Simulation summary

methylated silica glass (SiCOH) with three Si atoms for every two methyl groups (simulation cell Si$_{27}$C$_{18}$O$_{45}$H$_{54}$), reaction Si-O + CH3OH → Si-OCH3 + H-O of one molecule with one Si-O bond, at one 1.63 Å bond picked for a low transition state and for a low product, with the attacked Si bonded to 4 O, and the leaving O to 2 Si at an angle of 126° to the bond, in the product | r²SCAN+rVV10 (remark: the glass is a bond-switching model) | atoms-in-molecules (AIM) charge on the Si undergoing attack 3.25 e | net atomic charge of the leaving O from Bader analysis -1.46 e | net Bader charge on the reacting molecule's O -1.40 e | transferred-H Bader charge 0.65 e
hydrogenated amorphous silicon carbonitride (a-SiCN:H, 39 at.% H, Si$_{36}$N$_{22}$C$_{28}$H$_{54}$ cell), reaction Si-N + HBr → Si-Br + H-N of one molecule with one Si-N bond, at one 1.76 Å bond picked for a low transition state, with the attacked Si bonded to 1 H, 1 N and 2 C, and the leaving N to 3 Si at angles of 112° and 128° to the bond, at the transition state | r²SCAN+rVV10 (remark: the glass is a bond-switching model; a higher saddle may lie on the way) | atoms-in-molecules (AIM) charge on the Si undergoing attack 2.65 e | net atomic charge of the leaving N from Bader analysis -2.03 e | net Bader charge on the reacting molecule's Br -0.64 e | transferred-H Bader charge 0.47 e